Calculated properties

r²SCAN run on monoclinic SnK4GeSe2Te2 (space group Pm, No. 6) finished: mh* (harmonic average over directions) = 0.445 m_e, highest Γ-point phonon frequency of the simulation cell = 250.7 1/cm, E_mix (ref. K2SnSeTe and K2GeSeTe, both P21/m) = -1.227 meV/atom
PBEsol run on tetragonal Al5P2As3 (space group I-4m2, No. 119) finished: mh* (harmonic average over directions) = 0.297 m_e, shear modulus (VRH average) = 41.87 GPa, VRH Young's modulus = 106.5 GPa, elastic tensor component C11 = 142.3 GPa, elastic tensor component C12 = 32.85 GPa
LDA+U run on monoclinic V2MgO2F8 (space group C2/m, No. 12) (remark: doubtful) finished: mh* (harmonic average over directions) = 6.830 m_e
LDA run on rhombohedral Mg5Se2Te3 (space group R3m, No. 160) finished: mh* (harmonic average over directions) = 0.514 m_e
r²SCAN run on rhombohedral TlBa2NaI6 (space group R3, No. 146) (remark: doubtful) finished: mh* (harmonic average over directions) = 5.212 m_e
PBEsol run on triclinic AlGaCu2Se3S (space group P1, No. 1) finished: mh* (harmonic average over directions) = 0.278 m_e, shear modulus (VRH average) = 31.79 GPa, VRH Young's modulus = 83.70 GPa, highest Γ-point phonon frequency of the simulation cell = 404.7 1/cm, E_mix (ref. Cu2GaAlSe4 and Cu2GaAlS4, both I-4) = 3.489 meV/atom, Poisson's ratio νH in the Hill approximation = 0.316
PBEsol run on Ba5SeS3Te (space group Cm) (remark: doubtful) finished: mh* (harmonic average over directions) = 0.487 m_e
r²SCAN+D3(BJ) run on LuTiSbO6 (space group P312) (remark: doubtful) finished: mh* (harmonic average over directions) = 2.416 m_e
r²SCAN+D3(BJ) run on orthorhombic ZnRb2Se2 (space group Ibam, No. 72) (remark: doubtful) finished: mh* (harmonic average over directions) = 1.711 m_e
r²SCAN run on orthorhombic Zn2MgCaSr2N4 (space group Amm2, No. 38) finished: mh* (harmonic average over directions) = 0.734 m_e
r²SCAN run on monoclinic AlGaSb2 (space group P21/m, No. 11) finished: mh* (harmonic average over directions) = 0.200 m_e
optB88-vdW run on trigonal ThLi2Br6 (space group P-31m, No. 162) (remark: doubtful) finished: mh* (harmonic average over directions) = 1.213 m_e
PBEsol run on cubic Mg6GeO8 (space group Fm-3m, No. 225) finished: mh* (harmonic average over directions) = 1.135 m_e, shear modulus (VRH average) = 104.8 GPa, VRH Young's modulus = 252.4 GPa, elastic tensor component C11 = 256.8 GPa, elastic tensor component C12 = 85.08 GPa, elastic tensor component C44 = 119.7 GPa
r²SCAN run on tetragonal Hg4MgS3Te2 (space group I-4m2, No. 119) (remark: doubtful: the gap is so narrow that the bands may be inverted) finished: mh* (harmonic average over directions) = 0.094 m_e
r²SCAN run on tetragonal AuPO4 (space group I-4, No. 82) (remark: doubtful: two programs disagree under PBEsol) finished: mh* (harmonic average over directions) = 3.128 m_e
r²SCAN run on CdSnGeZnS4 (space group Pm) finished: mh* (harmonic average over directions) = 0.750 m_e
N12 run on monoclinic RhInLi2O4 (space group P2/m, No. 10) finished: mh* (harmonic average over directions) = 2.248 m_e
optPBE-vdW run on monoclinic HgCPN (space group P21/m, No. 11) finished: mh* (harmonic average over directions) = 1.213 m_e
HSE06 run on Na3VS2Se2 (space group Cmm2) (remark: doubtful) finished: mh* (harmonic average over directions) = 4.055 m_e
r²SCAN run on orthorhombic Hg2CdS2Se (space group Cmc21, No. 36) (remark: doubtful: the gap is so narrow that the bands may be inverted) finished: mh* (harmonic average over directions) = 0.121 m_e
r²SCAN run on tetragonal GaScCu2S4 (space group I-4, No. 82) (remark: doubtful) finished: mh* (harmonic average over directions) = 2.982 m_e
r²SCAN run on trigonal TiSrP2O8 (space group P-3, No. 147) finished: mh* (harmonic average over directions) = 1.905 m_e
r²SCAN run on monoclinic Ca2Sr2SiGeO8 (space group C2, No. 5) (remark: doubtful) finished: mh* (harmonic average over directions) = 2.016 m_e
r²SCAN run on Al2Ga2N3P (space group Cm) finished: mh* (harmonic average over directions) = 0.366 m_e, highest Γ-point phonon frequency of the simulation cell = 635.9 1/cm, E_mix (ref. Ga4N3P and Al4N3P, both Cm) = -30.46 meV/atom